Calculated properties

crystal	space group	system	method	remark	surface energy γ [J m⁻²]	experiment
(001) ordered Mg<sub>0.5</sub>Zn<sub>0.5</sub>S surface	Pnma, No. 62	6.9 Å thin film	r²SCAN+D3(BJ)-ATM	-	0.5	-
Cs<sub>2</sub>MgBr<sub>4</sub> (cesium magnesium bromide)	I4/mmm, No. 139	(100) facet, 8.0 Å thin film	DFT (PBEsol)	-	0.2	-
Bi3Se3O	P63/m	(0001) surface, 9.0 Å film	GAM	doubtful: it includes the strain energy of another functional's geometry	0.1	-
(010) C54 RuAl<sub>2</sub> surface	-	6.0 Å thin film	HSE03	doubtful: it includes the strain energy of another functional's geometry	2.6	-
FeRh<sub>4</sub> intermetallic	I4/mmm, No. 139	(001) facet, 9.2 Å thin film	DFT (r2SCAN)	not the ground state; doubtful	2.7	-
InSnSe<sub>3</sub> (indium tin selenide)	P-1, No. 2	(001) facet, 7.2 Å thin film	hybrid DFT (HSE06)	doubtful: it includes the strain energy of another functional's geometry	0.1	-
WMn<sub>2</sub>Ga intermetallic	P4/mmm, No. 123	(110) facet, 4.2 Å thin film	PET-OMat-S (machine-learned potential)	-	2.0	-
Be<sub>2</sub>Zn<sub>3</sub>Se<sub>5</sub> (beryllium zinc selenide)	R3m, No. 160	(11-20) facet, 5.8 Å thin film	vdW-DF2	doubtful: it includes the strain energy of another functional's geometry	0.3	-
TaRh<sub>8</sub> intermetallic	I4/mmm, No. 139	(100) facet, 8.1 Å thin film	PET-OMat-S (machine-learned potential)	-	2.4	-
AgSnMnTe<sub>3</sub> (silver tin manganese telluride)	P2<sub>1</sub>/m, No. 11	(010) facet, 8.1 Å thin film	hybrid DFT (HSE06)	doubtful: it includes the strain energy of another functional's geometry	0.2	-
MoRu6	C2/m	(001) surface, 11.9 Å film	DFT (PBEsol)	-	3.3	-
Ba2NiGe	R3m	(11-20) surface, 6.4 Å film	PET-OMat-S (machine-learned potential)	-	0.4	-
MnCo	Pmma	(100) surface, 11.6 Å film	DFT (r2SCAN)	-	3.2	-
(0001) hexagonal close-packed tin surface	-	16.0 Å thin film	MS0	-	0.5	Sn (I41/amd): mean surface energy = 0.68 J/m² (at the melting point)
YbFe<sub>4</sub>Ge<sub>2</sub> (ytterbium iron germanide)	P4<sub>2</sub>/mnm, No. 136	(100) facet, 10.6 Å thin film	DFT (r2SCAN)	doubtful: it includes the strain energy of another functional's geometry	1.6	-
(110) ordered Hf<sub>0.5</sub>Zr<sub>0.375</sub>Ti<sub>0.125</sub> surface	Pmn2<sub>1</sub>, No. 31	10.6 Å thin film	r²SCAN+SOC	doubtful: it includes the strain energy of another functional's geometry	2.0	-